DFT-PBEsol predicts that the band of the symmetric Mo-Cl stretch of Cl bonded to Mo (mixed with the motion of the slab's own bonds; one mode per cell) at the reacting site after the step Si-H* + MoCl5 → Si-MoCl4* + HCl on dimerized Si(100) slab (2×1 reconstruction, one terminal H per dimer atom) (1.2 nm² surface cell) (remark: not checked against measurements; the product may have lower forms; less sure, as it couples to atoms that were held) has an absolute IR intensity A per cell (E-field perpendicular to the surface) of 11 km/mol.